First-principles data

At the r2SCAN+rVV10 level, α-In2Se3-prototype monolayer AlInSSe2 (top to bottom Se-In-S-Al-Se) (uniform switching at fixed lattice from fourfold-below, sixfold-above, s = path length summed over all atoms, polar form having its fourfold metal below) (remark: not checked against measurements) shows a height of the middle anion above the metals' mean at s = 0.33 Å of 0.25 angstrom, a height of the middle anion above the metals' mean at s = 0.66 Å of 0.23 angstrom, a height of the middle anion above the metals' mean at s = 0.99 Å of 0.19 angstrom, a height of the middle anion above the metals' mean at s = 1.33 Å of 0.14 angstrom, a height of the middle anion above the metals' mean at s = 1.75 Å of 0.05 angstrom and a height of the middle anion above the metals' mean at s = 2.1 Å of -0.03 angstrom.